First-principles data

PBEsol+D3(BJ) run on CaZnP (C2/m, monoclinic), (0 0 1) surface, film 12.5 angstroms in thickness finished: ionization energy = 3.05 eV
PET-OMat-S (machine-learned potential) run on Ti₂Ag₃ (I4/mmm, tetragonal) finished: volume = 17.5 Å³/atom
HSE06 run on In6Ga6As11P (Amm2) finished: shear modulus (Hill average) = 28.24 GPa, Young's modulus (Hill average) = 73.15 GPa, energy of mixing from InGaP2 and InGaAs2 in the Cmmm structure = 1.954 meV/atom, Poisson's ratio (Hill average) = 0.295, Vickers hardness (empirical estimate) = 4.264 GPa, longitudinal speed of sound in a polycrystal = 4.372 km/s
BEEF-vdW run on rhombohedral BiFeO₃, Au incorporated on the Bi sublattice (Au_Bi), 1 out of 8 finished: net spin moment of the cell = 0.002 μB, largest spin moment on one atom = 3.718 μB
LDA run on CaZn4Ge3 (P4/mmm), neutral Ca vacancy, 32-atom cell, from the pure elements (remark: doubtful: it includes the strain energy of another functional's geometry) finished: formation energy = 2.40 eV
rSCAN run on GaSb, thin (100)-oriented layer, t ≈ 14 Å, outermost Sb atoms replaced with As (remark: doubtful) finished: work function = 4.45 eV
HSE06 run on Ni₃InSn₂ (P6/mmm, hexagonal), Pb incorporated on the In sublattice (Pb_In), 1 out of 6 finished: substitution energy = 0.73 eV
rMS-RPBEl run on Sc₆Ag₅AuAl₆ (P3, trigonal) (remark: doubtful: it includes the strain energy of another functional's geometry) finished: formation energy = -0.51 eV/atom
PBEsol run on HfAsP (P4/nmm), (100) surface, 14.3 Å film finished: density of states within about 0.2 eV of the Fermi level = 0.344 states/eV per atom
SevenNet-l3i5 (machine-learned potential) run on SrMnNiAs₂ (I4̄m2, tetragonal) finished: shear modulus (Hill average) = 18.36 GPa, Young's modulus (Hill average) = 49.09 GPa, elastic constant C11 = 95.68 GPa, elastic constant C12 = 30.41 GPa, elastic constant C13 = 44.88 GPa, elastic constant C33 = 47.48 GPa
rev-vdW-DF2 run on HgSnBi2 (R-3m), (11-20) surface, 8.8 Å film finished: work function = 4.39 eV
PET-OMat-S+D3(BJ) (machine-learned potential) run on Hf3TiS8 (R-3m) finished: lowest optical phonon at the zone centre (negative if imaginary) = 45.38 cm⁻¹